First-principles data

* O-site Cl dopant in a-InGaZnO4, at an O site originally bonded to Ga at 1.93 Å, Zn at 1.95 Å, Ga at 1.97 Å: HSE (remark: a learned potential made the glass; not checked against measurements; one site in one model) energy change on filling the oxygen vacancy from ½Cl2 (charge 0 before and +1 after, Fermi level at the conduction band edge, negative if favourable) -2.53 eV, energy change on filling the oxygen vacancy from ½Cl2 (charge +2 before and +1 after, Fermi level at the conduction band edge, negative if favourable) -1.40 eV